First-principles data

BaRhPd$_4$As$_3$ (space group Cmcm, No. 63) by DFT (PBE) => E$_f$ -0.6 eV atom⁻¹